DFT results

| Compound | Symmetry | Method | Computed absorption onset energy minus bandgap [eV] | Absorption threshold for vertical transitions at α = 10 μm⁻¹ [eV] | Direct optical absorption coefficient α at λ = 589 nm [per μm] | Theoretical maximum power conversion efficiency of a 0.5 μm thick solar cell from direct absorption [%] |
|---|---|---|---|---|---|---|
| Na2SeI6 | R-3 | r2SCAN+rVV10 shifted to the HSE06 gap | 0.08 | 2.44 | 0.00 | 14.0 |